{"compound": "initially bare GaAs(110) surface at HCl coverage of 6.7 nm⁻²", "system": "1.35 nm² surface cell", "method": "r2SCAN+rVV10", "remark": "a rebuilt layer, which a real surface needn't reach; from a provisional projection", "average ICOHP of the Cl-Ga bonds for added Cl coordinated to 1 Ga [eV]": -6.54, "⟨ICOBI⟩(Cl–Ga), added Cl, CN_Ga = 1": 0.88}